Computed values

Compound; Symmetry; System; Method; ΔEf [eV per atom]; experimental value
orthorhombic ScCoGe; Pnma; spin-paired calculation; DFT (r2SCAN); -0.67; -
NaCuO2; C2/m; -; DFT (r2SCAN); -1.17; -
orthorhombic lead monoselenide; Cmcm; -; r2SCAN+rVV10; -0.63; PbSe (Fm-3m): formation enthalpy -102.9 kJ/mol (298 K)
Ti5Rh; P4/mmm; -; DFT (r2SCAN); -0.28; -
tetragonal AgIn3As2Te2; P-4m2; -; r2SCAN+rVV10; -0.33; -
tetragonal Pd5GaAl2; I4/mmm; -; DFT (r2SCAN); -0.72; -
hexagonal Ca2NI; P6_3/mmc; -; hybrid DFT (HSE06); -1.22; -
orthorhombic Ag16Sn7WTe8S16; Fmm2; -; r2SCAN+rVV10; -0.21; -